Computed values

[r²SCAN] Au8 Ga1 Zn2 (space group #12): elastic modulus c11 = 168 GPa, elastic modulus c12 = 117 GPa, elastic modulus c13 = 101 GPa, elastic modulus c22 = 160 GPa, elastic modulus c23 = 127 GPa, elastic modulus c33 = 132 GPa
[r²SCAN] AgSeO4 (space group C2/c): elastic modulus c46 = 2.2 GPa